DFT results

formula	space group	system	functional	quadrupole coupling eQVzz/h of ¹¹⁵In [MHz]	net spin on the atom (in its Voronoi cell) [electrons]
IGZO	P2/m, #10	point defect V_In, Ga and Zn ordered in rows, charge -2, spin 1/2, on the In site with 6 O at a mean 2.19 Å, about Cs symmetry, nucleus: In with 6 O at 2.09 to 2.26 Å, 2.23 Å from the atom with the most spin, mean of 2 alike	PBEsol on HSE06 geometries	136	-0.004
c-indium(III) oxide	-	Fᵢ–F_O center, charge +1, spin 1/2, about C1 symmetry, nucleus: In with 6 O at 2.08 to 2.26 Å, 2.16 Å from the atom with the most spin	DD-PBE0 on HSE06 geometries	237	-0.009